{"compound": "InGaZnO4 quenched into the amorphous state at 270 K ps⁻¹", "system": "In atom (with a share of the trapped electrons; neighbours O at 2.07, 2.09 and 2.26 Å; nearest metal Ga at 2.63 Å; 3.97 Å from the defect) at interstitial H (charge -1; as a hydroxyl; nearest metals Ga at 2.2 Å, Ga at 2.3 Å, Ga at 2.6 Å, Zn at 2.7 Å and Ga at 2.8 Å)", "method": "r2SCAN", "remark": "such values missed their lab check, which had only other elements; a learned potential made the glass; metals trap two of the electrons, and in HSE06 such forms are almost never as stable as charge +1; includes a lasting rearrangement of the glass; the sign means little, as η is near 1", "QCC C_Q for In-115 [MHz]": 416, "quadrupolar asymmetry parameter η_Q": 0.92}